Simulation summary

Sc2MnIr5B2 [P4/mbm]
functional: r²SCAN
ΔHf: -0.86 eV/atom